Crystal  Case  Theory  Remark  A_iso(²⁹Si) [MHz]  A_dip(²⁹Si) (A∥ = A_iso + 2A_dip) [MHz]
Si  Sb-C pair (Sb_Si–C_i), charge +2, spin 1/2, about Cs symmetry, nucleus: Si with 4 Si at 2.34 to 2.36 Å, 3.25 Å from the atom with the most spin, mean of 2 alike  PBEsol on HSE06 geometries  another electronic state than HSE06's; the isotropic part lacks core polarization  -7.36  -2.84